Computed values

Within DFT (r2SCAN), an unsupported Ø 2.05 nm nanowire with [100] axial orientation, made of niobium metal [Im-3m, cubic] (60 atoms per repeat) is found to have a share of the bulk's bonds lost in the ideal cut (bonds of up to 3.45 Å) of 14 % and a share of undercoordinated atoms in the ideal cut of 47 %.